DFT results

orthorhombic Co2Ga2Sr (Fddd)
functional: DFT-HSE06
enthalpy of formation: 0.02 eV per atom

orthorhombic ordered Sc3Si0.5Ge0.5S2 (Pmmm), superlattice period 1 + 1
functional: DFT (LDA)
remark: doubtful: it includes the strain energy of another functional's geometry
enthalpy of formation: -1.70 eV per atom

orthorhombic BaMgNSrZn (Pmmm), superlattice period 3 + 3
functional: DFT-r2SCAN
enthalpy of formation: -0.34 eV per atom

tetragonal Ag2FeNiZn4 (P4/mmm)
functional: DFT-r2SCAN
remark: doubtful: it includes the strain energy of another functional's geometry
enthalpy of formation: 0.03 eV per atom

tetragonal CaO2 (I4/mmm)
functional: MACE-MPA-0 (machine-learned potential)
enthalpy of formation: -2.06 eV per atom
lab value: formation enthalpy = -2.28 eV/atom (298 K)

hexagonal FeMnP4W2 (P-6m2), superlattice period 2 + 2
functional: PET-OMat-S (machine-learned potential)
enthalpy of formation: -0.47 eV per atom

CsCl-type MnRh
functional: MACE-MPA-0 (machine-learned potential)
enthalpy of formation: -0.23 eV per atom

orthorhombic AsW (Pnma)
functional: rSCAN
remark: doubtful: it includes the strain energy of another functional's geometry
enthalpy of formation: 0.01 eV per atom

tetragonal AuCu2PdSn2 (I4mm), superlattice period 1 + 1
functional: MACE-MPA-0 (machine-learned potential)
enthalpy of formation: -0.18 eV per atom

hexagonal AuIn2 (P63/mmc)
functional: DFT-PBEsol
enthalpy of formation: -0.11 eV per atom
lab value: AuIn2 (Fm-3m): formation enthalpy = -18 kcal/mol (298.15 K)

tetragonal CoFeMoPt (P4/nmm), superlattice period 1 + 1
functional: PET-OMat-S (machine-learned potential)
enthalpy of formation: -0.11 eV per atom

RbScSeS (Pm), 1 + 1 superlattice
functional: DFT-PBEsol
enthalpy of formation: -1.68 eV per atom

tetragonal La2N4VW (P4/mmm), superlattice period 1 + 1
functional: DFT-PBEsol
enthalpy of formation: -1.23 eV per atom

monoclinic AgCuP2Rb4 (C2/m), superlattice period 1 + 1
functional: DFT-PBEsol
enthalpy of formation: -0.29 eV per atom

scheelite-type BaMoO4 (I41/a)
functional: DFT-r2SCAN
enthalpy of formation: -2.80 eV per atom
lab value: formation enthalpy = -370 kcal/mol (298 K)

BaMgO4 (C2)
functional: MACE-MPA-0 (machine-learned potential)
enthalpy of formation: -1.71 eV per atom